Calculated properties

[r²SCAN on r²SCAN+rVV10 geometries] Si(100)-(2×1), with one Cl on each dimer atom, N atom (bonded to 2 C, and to Si of the surface) of intact adsorbed imidazole, coverage 0.85 per nm² (remark: a bond of the surface opens): Bader charge of N (ground state) = -1.55 e, Bader charge of N (with the core hole, counting its charge) = -1.34 e, adsorbate's gain of Bader electrons with the core hole (which overstates the charge transfer) = 0.25
[harmonic transition-state theory on RPBE//rev-vdW-DF2] formation of Al(CH3CH(CH2)CH3)2* and Cl* from Al(CH3CH(CH2)CH3)2Cl* on the Al-terminated (001) facet of θ-phase CuAl2: log10 of the forward rate constant in s⁻¹ (200 °C) = 10.1, log10 of the forward rate constant in s⁻¹ (300 °C) = 10.6, log10 of the forward rate constant in s⁻¹ (400 °C) = 10.9, log10 of the backward rate constant in s⁻¹ (300 °C, per site at unit coverages) = 10.6, log10 of the reaction probability per collision from the gas (300 °C) = -5.7
[r²SCAN-D4/SMD//B3LYP-D4] hydrolytic cleavage of the silicon–oxygen bond of the SiO2 model compound Si(OSiH3)(OH)F-OSiH3 by H3O⁺ in aqueous acid, 3 further explicit waters, etchant at 1 mol/L, associative path (remark: this method missed its lab check; probably too high, as the hydronium must stay beside the bond): Gibbs energy barrier at 25 °C (largest rise from the reactants or any minimum reached first) = 77.5 kJ/mol, log10 of the Eyring rate per bond in s⁻¹ (25 °C, 1 mol/L of etchant) = -0.8
[DFT-r2SCAN] Ga2O3 (C2/m), β-gallia-type structure, axes b < c < a, β = 104°, in compression along [010], other stresses relaxed (remark: past the first instability in r2SCAN): transverse strain (along [100], at 12% compressive strain) = 5.9 %, transverse strain (along [100], at 14% compressive strain) = 6.8 %, transverse strain (along [100], at 16% compressive strain) = 7.7 %, transverse strain (along [100], at 18% compressive strain) = 8.6 %, transverse strain (along [100], at 20% compressive strain) = 9.3 %, transverse strain (along [100], at 22% compressive strain) = 10.2 %
[scalar-relativistic PBE0] free pair of neutral copper and palladium atoms, lowest electronic state found, head-on collision, by centre-of-mass energy (remark: not checked against measurements): distance of closest approach (at 1000 eV) = 0.610 Å, distance of closest approach (at 3000 eV) = 0.4401 Å
[DFT-PBEsol] monoclinic (P21/c) Hf0.5Zr0.5O2 with Al on 6.25% of the cation sites, compensating vacancies on 1.56% of the O sites and uncompensated vacancies on 3.12% of the O sites, stress-free, one quasi-random Hf15Zr15Al2O61 cell (remark: not checked against measurements): shortest edge of the pseudocubic cell = 5.094 Å, middle edge of the pseudocubic cell = 5.155 Å, longest edge of the pseudocubic cell = 5.258 Å
[ωB97M-V/SMD//B3LYP-D4] second transition state in the aqueous cleavage of the Si-Cl bond of Si(OSiH3)3-Cl (a cluster model of SiO2 with leftover Cl) by F⁻, 3 further explicit waters, etchant at 1 mol/L, associative path; at this point: Si-Cl breaks: Si-Cl Wiberg bond order (bond to the leaving group) = 0.29, intrinsic atomic orbital charge on the central Si = 1.88 e, intrinsic atomic orbital charge on the leaving Cl = -0.73 e
[RPBE ΔSCF on r²SCAN+rVV10 geometries] bare Pnma-NiSi(010) (shortest cell edge along b), surface Ni atom (bonded to 4 Si, and to O of the adsorbate; 0.1 Å above the adsorbate-free surface's top heavy atom) beside intact adsorbed EtCOOH, coverage 0.89 per nm² (remark: its lab check passed, but had no case like this; the thin slab distorts; the surface is metastable, as it has a lower form; at best metastable, as a reacted form is lower; a bond of the surface opens): core-level Ni 2p3/2 binding-energy shift (relative to the substrate's own line) = -0.90 eV